Calculated properties

Task: estimate the WC result for orthorhombic Ag$_{3}$Sn.
Answer: calculated band gap 0.0 eV
In the lab, Ag3Sn (Pmmn) shows a band gap of 0 eV (a metal, no gap).

Q: What does HSE06 give for the rhombohedral Hf$_{2}$PtNiSi$_{2}$(11$\bar{2}$0) surface [R3m, No. 160] (thickness t = 6.3 Å) (remark: doubtful: it includes the strain energy of another functional's geometry)?
A: The surface energy is 2.4 J/m².

Q: What does PBEsol give for monoclinic Y$_{2}$Pt$_{2}$In$_{3}$ [C2/m, No. 12]?
A: The calculated band gap is 0.0 eV.

Q: What does HSE06 give for rhombohedral Mn$_{4}$Si$_{3}$Ge [R3, No. 146]?
A: The net spin moment is 1.1 Bohr magnetons per atom.

Task: estimate the MS-B86bl result for the cubic Cs$_{3}$CoH$_{6}$(110) surface [Fm$\bar{3}$m, No. 225] (thickness t = 12.4 Å).
Answer: calculated band gap 1.4 eV

Q: What does HSE06 give for the point defect Re$_\text{Al}$ (4-fold site) in theta-aluminum(III) oxide (1 out of 12)?
A: The calculated maximum gap around the Fermi energy is 2.924 eV, the calculated HOMO-LUMO gap is 2.924 eV and the total spin magnetic moment of the cell is 2 Bohr magnetons.
In the lab, undoped Al2O3 (θ, C2/m) shows a band gap of 7.4 eV.

Q: What does PET-MAD-S 1.6+D3(BJ) (machine-learned potential) give for orthorhombic ZrSnTe$_{4}$ [Cmc2$_{1}$, No. 36] (remark: without LO-TO splitting)?
A: The highest phonon wavenumber at q = 0 (without LO–TO splitting) is 214 1/cm.

Task: estimate the HSEsol result for Au substituting for Zn (site 4 of 5) in Ba2Zn7Al [P-4m2] (7.14% Au).
Answer: electronic density of states near the Fermi level (within about 0.4 eV) 0.525 states/eV per atom

Task: estimate the GLLB-SC result for cubic SrCaSi [F$\bar{4}$3m, No. 216].
Answer: average electron effective mass 0.52 mₑ

Task: estimate the PBEsol result for the point defect Cl$_\text{O}$ (site 1 of 3) in monoclinic NaPb$_{2}$O$_{6}$I [P2$_{1}$/c, No. 14] (1 out of 24).
Answer: total spin magnetic moment of the cell 1 Bohr magnetons and maximum spin magnetic moment on a single atom 0.158 Bohr magnetons

Task: estimate the PBEsol result for P substituting for Si (site 7 of 7) in Sn3Ge2Si7 [P3m1] (1 in 21).
Answer: substitution energy -0.1 eV

Q: What does r2SCAN give for the (100) surface of Rb2PtTe2 [Immm] (10.0 Å film) (remark: doubtful)?
A: The E$_{vac}$ − E$_{F}$ is 3.3 eV.